With r2SCAN meta-GGA, we obtain for a Cr_C center in 4H-SiC (substitutional site 2a, coordination number 4 with Si ligands, mean bond length at the site 1.89 Å) (remark: this charge state isn't settled) a distance from the Cr atom to its nearest neighbour, C (charge +2) of 2.02 Å and a displacement of the Cr atom from the lattice site (charge +2) of 1.51 Å.

Calculations on interstitial Cr in B4C (space group Cm) with DD-RSH-CAM yield a distance from the Cr atom to its nearest neighbour, C (charge +3) of 2.02 Å, a distance from the Cr atom to its nearest neighbour, C (charge +2) of 2.04 Å, a distance from the Cr atom to its nearest neighbour, B (charge +1) of 2.05 Å, a distance from the Cr atom to its nearest neighbour, B (charge -1) of 1.96 Å, a distance from the Cr atom to its nearest neighbour, B (charge -2) of 1.91 Å and a distance from the Cr atom to its nearest neighbour, B (charge -3) of 1.94 Å.